Calculated properties

| compound | symmetry | method | bulk modulus B_0 [GPa] |
|---|---|---|---|
| hohmannite (Fe2O(SO4)2·8H2O) | No. 2 | r²SCAN+U+rVV10 | 36 |
| Ca2Au4Zn5 | Fmmm | r²SCAN | 84 |